DFT results

orthorhombic Pr₂Sn₃Bi (space group Cmmm, #65), (151) slab
functional: r2SCAN
WF: 3.50 eV

tetragonal HgCd₄Te₅ (space group I-4, #82)
functional: r2SCAN+rVV10
formation energy per atom: -0.44 eV per atom

fcc Ir (space group Fm-3m)
functional: r2SCAN
ρ: 22.47 g/cc
cohesive energy: 7.12 eV per atom
DOS(E_F): 0.873 per eV per atom
expt.: density = 22.65 g/cm³ (fcc, 0 K), cohesive energy = 160 kcal/mol (fcc, heat of sublimation)

monoclinic La₁₆Mo₇O₄₄(SO₄) (space group Cm, #8)
functional: HSE06
calculated SOC-corrected band gap: 4.93 eV
ρ: 5.34 g/cc
energy relative to the most stable decomposition products: 65 meV per atom

hexagonal MnPd₃Ge₂ (space group P-62m, #189)
functional: r2SCAN
largest local moment: 3.92 Bohr magnetons
net magnetization: 0.00 T
magnitude of the spin polarization at the Fermi level: 0.00 %
ferromagnetic stabilization energy relative to the lowest competing magnetic order: -12 meV per magnetic atom

tetragonal Ba₂Mg₅Pb₃ (space group P-4m2, #115), elements: metals
functional: r2SCAN
energy cost of the most favourable interchange of two atoms of different species: 0.15 eV

hexagonal HfZrAu₂Ga₂ (space group P-6m2, #187)
functional: r2SCAN+rVV10
magnetic moment per atom: 0.00 μB per atom

La2GaN3 (space group C2/c)
functional: r2SCAN
formation energy per atom: -1.26 eV per atom

tetragonal SrNiGe₃ (space group I4mm, #107), (100) slab, spin polarization neglected
functional: r2SCAN
specific surface energy: 0.80 J m⁻²

triclinic Sr₁₆V₇MoO₃₂ (space group P-1, #2)
functional: r2SCAN+U
K_0: 135 GPa

monoclinic La₄Cu₃Si (space group Pm, #6)
functional: r2SCAN
K_0: 53 GPa

Zn2SiO4 (space group Pbca), B on Si's site
functional: the study of a defect (r2SCAN, against HSE06's band edges)
defect formation energy for a midgap Fermi level, minimized over the allowed atomic chemical potentials: 1.49 eV

monoclinic Sc₂GeTe₄ (space group C2/m, #12)
functional: HSE06
calculated min. direct gap: 1.48 eV

hexagonal LaNi₆Si₄ (space group P-6m2, #187), (20-21) slab
functional: the study of adsorption in HSE06 (starting from r2SCAN's structures)
adsorption energy E_ads of H at the HSE06 level: -0.85 eV
HSE06 adsorption energy of CO: -1.849 eV
HSE06 adsorption energy of H relative to that of CO: 0.99 eV

orthorhombic Ti₄Zn₃Ga (space group Pmmm, #47), (112) slab
functional: r2SCAN
specific surface energy: 1.79 J m⁻²

monoclinic Ta₁₁WSi₂₄ (space group C2, #5), (13-1) slab
functional: r2SCAN
specific surface energy: 2.29 J m⁻²